Calculated properties

Crystal	Symmetry	System	Method	Result
LiGa(NH2)4	P21	-	r2SCAN+rVV10	n(H 1s) per atom summed over filled states 0.4; hydrogen 1s band centre (filled states only, valence band top at zero) -5.65 eV
monoclinic Na5 Se5 U1	C2/m, monoclinic	-	r2SCAN+rVV10 shifted to the HSE06 gap	refractive index in the long-wavelength limit 2.29; ε∞ 5.23; refractive index at a wavelength of 589 nm 2.87; long-wavelength refractive-index anisotropy 0.032; birefringence at 589 nm 0.368; E_onset (direct absorption, α = 1/μm) 2.12 eV
monoclinic Na1 Nb1 S6	Cc, monoclinic	-	r2SCAN shifted to the HSE06 gap	refractive index in the long-wavelength limit 2.58; ε∞ 6.65; refractive index at a wavelength of 589 nm 2.81; long-wavelength refractive-index anisotropy 0.162; birefringence at 589 nm 0.181; E_onset (direct absorption, α = 1/μm) 2.59 eV
NaPu2Br6	R3	-	r2SCAN+U	sodium electric field gradient (Vzz) 0.039 ×10²¹ V/m²; η of the EFG at Na 0.47; magnitude of CQ(Na) 0.099 MHz; highest Na NQR frequency 0.051 MHz
cubic Cl6 Cr1 In2 Li1	Fm-3m, cubic	-	r2SCAN+U	average Bader volume of Li 3.7 Å³; average Bader volume of In 29.0 Å³; average Bader volume of Cr 9.0 Å³; average Bader volume of Cl 27.6 Å³
tetragonal La5 Sb1 Sn2	I4/mcm, tetragonal	-	r2SCAN	distance between the nearest lanthanum and tin atoms 3.27 Å; distance between the nearest lanthanum and antimony atoms 3.54 Å
tetragonal O6 Os1 Ra3	I4/m, tetragonal	-	r2SCAN	atomic volume 17.8 Å³/atom
monoclinic Bi2 Cu1 O6 Pd1	P21/c, monoclinic	-	r2SCAN	conduction-band effective mass 1.50 m₀
triclinic C20H16Br2CuN8S2	P-1, triclinic	-	r2SCAN+rVV10	average Bader charge of Cu 0.96 e; average Bader charge of C 0.22 e; average Bader charge of N -0.79 e; average Bader charge of H 0.08 e; average Bader charge of S 0.42 e; average Bader charge of Br -0.56 e
monoclinic Au1 Nb1 Ni1	C2/m, monoclinic	-	r2SCAN	atomic volume 15.1 Å³/atom
orthorhombic Ba1 Bi2 Pt1	Cmcm, orthorhombic	-	r2SCAN+rVV10	ε1 at 633 nm -0.07; ε″(633 nm) 13
tetragonal Bi1 Sn1 Zr1	P4/nmm, tetragonal	tin-119 Mössbauer spectra	r2SCAN+rVV10	δ(Sn) relative to CaSnO3 or SnO2 1.86 mm/s; electric quadrupole splitting at the tin nucleus 1.69 mm/s; tin electric field gradient (Vzz) -20.3 ×10²¹ V/m²; η of the EFG at Sn 0.00
trigonal Al1 Bi1 Ir1 O6	P-31c, trigonal	-	r2SCAN	magnitude of the Ir spin magnetic moment with spin-orbit coupling 0.90 Bohr magnetons; magnitude of the O spin magnetic moment with spin-orbit coupling 0.13 Bohr magnetons
tetragonal Ge1 Hf1 Sc1	P4/nmm, tetragonal	-	r2SCAN	n(Sc 3d) per atom summed over filled states 1.7; occupied Sc 3d band center relative to the Fermi level -1.75 eV; n(Hf 5d) per atom summed over filled states 3.2; occupied Hf 5d band center relative to the Fermi level -1.76 eV; n(Ge 4s) per atom summed over filled states 1.4; occupied Ge 4s band center relative to the Fermi level -8.78 eV
SrMg2GaGe	I4mm	-	r2SCAN	partial DOS of Sr 4d states at EF per eV and Sr atom 0.26; partial DOS of Ga 4s states at EF per eV and Ga atom 0.024; partial DOS of Ga 4p states at EF per eV and Ga atom 0.60; partial DOS of Ge 4s states at EF per eV and Ge atom 0.018; partial DOS of Ge 4p states at EF per eV and Ge atom 0.20
tetragonal Co1 Fe6 V1	P4/mmm, tetragonal	-	r2SCAN	average Bader volume of V 10.2 Å³; average Bader volume of Fe 12.0 Å³; average Bader volume of Co 12.0 Å³